Computed values

| Formula | Space group | Case | Theory | Remark | Result |
|---|---|---|---|---|---|
| beta-Si3N4 | P63/m | Ge on Si's site next to Hf on Si's site, net spin 0 μB at charge 0 and 1 μB at charge -1 | HISS | one charge is never the lowest (negative U); the pair isn't bound at some charges; such values missed their lab check | classical (Franck-Condon) emission energy for radiative electron capture at charge 0 0.43 eV; vertical photoionisation energy for electron release from charge state -1 2.49 eV; vertical optical emission energy, defect to valence band, charge -1 before capture 4.13 eV; vertical optical ionization energy, hole to the valence band, initial charge state 0 6.20 eV |
| rutile titania | P4₂/mnm, tetragonal | gold at the titanium position, net spin 1 μB at charge 0 and 0 μB at charge -1, in a metastable form at charge 0 and -1 | HISS | one charge is never the lowest (negative U); depends on the cell's size; a lower state was found; such values missed their lab check | classical (Franck-Condon) emission energy for radiative electron capture at charge 0 1.04 eV; vertical photoionisation energy for electron release from charge state -1 3.04 eV |